First-principles data

Within HSE06, RbGa₃P₆O₂₀ (#20) is found to have a calculated energy gap of 6.85 eV.

C₁₂H₁₅Cl₂NO₄ (#2) was studied in r²SCAN+rVV10 shifted to the HSE06 gap, where its direct-transition absorption onset at α = 1 × 10⁴ cm⁻¹ equals 4.84 eV, its calculated energy difference ΔE (absorption onset minus band gap) equals 0.00 eV, its direct-transition absorption onset at α = 10 × 10⁴ cm⁻¹ equals 4.92 eV, its direct contribution to the absorption coefficient at 589 nm equals 0.00 per μm and its photovoltaic efficiency limit of a 0.5 μm film from direct optical transitions equals 0.0 %.